Calculations on the (2 0 1) surface plane of orthorhombic strontium dioxide (SrO2) (space group #62) (terminated by O over Sr, from the bulk band edges) with DFT (r2SCAN) yield a CBM depth below vacuum of 1.06 eV.
Calculations on a random solid solution of Y5Si0.75Ga2.25 (space group #193) with DFT (r2SCAN) yield a ΔH_mix of -11.5 meV atom⁻¹, an interaction parameter Ω of -0.164 eV per shared site, a net spin magnetic moment per atom of 0.02 μB/atom, a theoretical density of 4.98 g/cc and a departure of the cell volume from Vegard's law (positive if larger) of -0.5 %.
With DFT (r2SCAN), we obtain for a random solid solution of Zr2Co0.25Ir0.75 (space group #140) a ΔHf of -0.59 eV/atom.
With DFT (r2SCAN), we obtain for the (11-20) surface plane of rhombohedral caesium iodate (CsIO3) (space group #160) (terminated by O over CsIO, from the bulk band edges) an ionization potential of 6.38 eV.
Calculations on the (20-1) surface of CeCoAl (space group C2/m) (ending in Ce over Al) with DFT (r2SCAN) yield a directionally averaged tensile surface stress of 2.5 N/m.
Calculations on a complex of a tantalum dopant on a hafnium site and an aluminum dopant on a zirconium site (Ta_Hf–Al_Zr) in monoclinic ordered Hf0.5Zr0.5O2 (space group #7) (ordered alloy phase) with hybrid DFT (HSE06) (remark: the host may rearrange around Al_Zr–Ta_Hf(+2)) yield a total magnetisation (charge state +2) of 2 μ_B.
Calculations on a thulium vacancy defect (Vac_Tm) in orthorhombic CsTmZnTe3 (space group #63) (defect formation energy minimized over growth conditions) with r2SCAN+rVV10 with HSE06 band edges (remark: further charges may be stable) yield a defect formation enthalpy with the Fermi energy at midgap of 1.00 eV.
Calculations on a random solid solution of Ir0.254Ag0.746 (space group #225) with DFT (r2SCAN) yield an average first-neighbour Ir–Ir interatomic distance of 2.68 Å, an avg. NN spacing (Ir–Ag) of 2.89 Å and an average first-neighbour Ag–Ag interatomic distance of 2.86 Å.
With RPA+ on HSE06's orbitals, we obtain for scandium vacancy diffusion in bixbyite scandium sesquioxide (q=-3) (remark: not checked against measurements) a migration barrier for a nearest-neighbor hop of 3.24 Å of 2.94 eV.
With r2SCAN+U, we obtain for the (110) surface of RbFeP2O7 (space group P21/c) (ending in O over half a plane of Rb2O2 and Rb, from the bulk band edges) a CBM depth below vacuum of 4.07 eV.
With r2SCAN+rVV10, we obtain for a hexagonal Cs3Nb2Cl9(10-10) slab (space group #194) (terminated by a half layer of CsCl over 2 Cl, CsNb, Cl, 2 Cl, Cl, CsNb, 2 Cl and CsCl, from the bulk band edges) an ionization potential of 4.19 eV.
With DFT (r2SCAN), we obtain for the (110) surface of V3Co (space group Pm-3n) (ending in half a plane of V over V and Co) a surface energy of 3.42 J m⁻².
Calculations on a hexagonal CaGaGe(0001) slab (space group #194) (terminated by Ca over Ga and, on the other side, terminated by Ga over Ge) with DFT (r2SCAN) yield a mean surface energy γ of 0.90 J m⁻² and an average tensile surface stress (τ11 + τ22)/2 of 0.7 N/m.
With RPA+ on HSE06's orbitals, we obtain for Au migration by the interstitial mechanism in BN (zinc-blende, charge -1) (remark: this method missed its lab check) a three-dimensional diffusion barrier of 5.71 eV.
With hybrid DFT (HSE06), we obtain for a nitrogen-on-boron antisite (N_B) in monoclinic Al7BN8 (space group #8) a double donor level (2+/+) above Ev of 0.79 eV, a double donor level (2+/+) below Ec of 4.26 eV, a donor level (+/0) above Ev of 1.90 eV, a donor ionization energy (+/0) of 3.16 eV, an acceptor ionization energy (0/-) of 1.94 eV and an acceptor level (0/-) below Ec of 3.12 eV.
With DFT (r2SCAN), we obtain for a complex of a sodium dopant on a magnesium site and a gallium dopant on a magnesium site (Na_Mg–Ga_Mg) in B1 magnesium monoxide a pairing energy (Ga_Mg^{+} + Na_Mg^{-} → (Ga_Mg–Na_Mg)^{0}, positive means attraction) of 0.46 eV and a pairing energy (Ga_Mg^{-} + Na_Mg^{-} → (Ga_Mg–Na_Mg)^{2-}, positive means attraction) of -0.30 eV.